- NdTbCu$_2$O$_2$Te$_2$ [P4mm, #99]: r²SCAN shifted to the HSE06 gap n$_o$(589 nm) 3.09, index of refraction along c at a wavelength of 589 nm 3.01
- Tl$_3$Y$_2$PuSe$_6$ [C2/m, #12]: r²SCAN+rVV10 shifted to the HSE06 gap index of refraction at 589 nm along a principal axis tilted 5° from a 2.75, n(589 nm) nearly ⊥ ab 2.77, refractive index for 589 nm light polarised parallel to the b-axis 2.78
- RbLiTiCl6 [P312]: r²SCAN+rVV10 shifted to the HSE06 gap n$_o$(589 nm) 1.88, index of refraction along c at a wavelength of 589 nm 1.86
- NaHf$_2$N$_3$ [Cmcm, #63]: r²SCAN shifted to the HSE06 gap refractive index n$_a$ at 589 nm 2.56, refractive index for 589 nm light polarised parallel to the b-axis 2.44, index of refraction along c at a wavelength of 589 nm 2.81
- Tl2CdBr2Cl2 [Ama2]: r²SCAN shifted to the HSE06 gap + SOC refractive index n$_a$ at 589 nm 2.16, refractive index for 589 nm light polarised parallel to the b-axis 2.12, index of refraction along c at a wavelength of 589 nm 2.14
- KOsOCl4 [C2/m]: r²SCAN+rVV10 shifted to the HSE06 gap refractive index n for 589 nm light polarised nearly normal to the b–c plane 2.15, refractive index at 7° from [001] at a wavelength of 589 nm 2.31, refractive index for 589 nm light polarised parallel to the b-axis 5.73
- NpH3 [Cmc21]: r²SCAN shifted to the HSE06 gap refractive index n$_a$ at 589 nm 3.03, refractive index for 589 nm light polarised parallel to the b-axis 2.97, index of refraction along c at a wavelength of 589 nm 3.05
- PtGeS$_4$ [P2/m, #10]: r²SCAN+rVV10 shifted to the HSE06 gap refractive index at 18° from [001] at a wavelength of 589 nm 3.51, index of refraction at 589 nm along a principal axis tilted 17° from a 3.83, refractive index for 589 nm light polarised parallel to the b-axis 3.90
- KPmSe$_2$ [R-3m, #166]: r²SCAN+rVV10 shifted to the HSE06 gap n$_o$(589 nm) 2.51, index of refraction along c at a wavelength of 589 nm 2.32
- Rb$_3$BiPu$_2$Se$_6$ [C2/m, #12]: r²SCAN+rVV10 shifted to the HSE06 gap refractive index at 589 nm normal to the ab plane 2.26, refractive index n$_a$ at 589 nm 2.46, refractive index for 589 nm light polarised parallel to the b-axis 2.49
- BaSnS2 [P21/c]: r²SCAN+rVV10 shifted to the HSE06 gap refractive index for 589 nm light polarised parallel to the b-axis 2.82, index of refraction at 589 nm along a principal axis tilted 44° from a 2.83, refractive index at 36° from [001] at a wavelength of 589 nm 2.89
- NaDySe$_2$ [R-3m, #166]: r²SCAN+rVV10 shifted to the HSE06 gap n$_o$(589 nm) 2.56, index of refraction along c at a wavelength of 589 nm 2.39
- C$_{11}$H$_{16}$BrN [P2$_1$, #4]: r²SCAN+rVV10 shifted to the HSE06 gap refractive index at 21° from [001] at a wavelength of 589 nm 1.67, refractive index for 589 nm light polarised parallel to the b-axis 1.72, index of refraction at 589 nm along a principal axis tilted 32° from a 1.77
- Sn3GeSe4 [Pm]: r²SCAN+rVV10 shifted to the HSE06 gap index of refraction at 589 nm along a principal axis tilted 11° from a 4.72, refractive index for 589 nm light polarised parallel to the b-axis 5.29, refractive index at 11° from [001] at a wavelength of 589 nm 5.53
- BaAg$_2$SiSe$_2$S$_2$ [C2, #5]: r²SCAN+rVV10 shifted to the HSE06 gap refractive index for 589 nm light polarised parallel to the b-axis 2.53, refractive index n for 589 nm light polarised nearly normal to the b–c plane 2.67, refractive index at 5° from [001] at a wavelength of 589 nm 2.70
- UTiCl6 [C2/m]: r²SCAN+U+rVV10 shifted to the HSE06 gap refractive index at 53° from [001] at a wavelength of 589 nm 0.80, refractive index for 589 nm light polarised parallel to the b-axis 1.88, index of refraction at 589 nm along a principal axis tilted 35° from a 2.10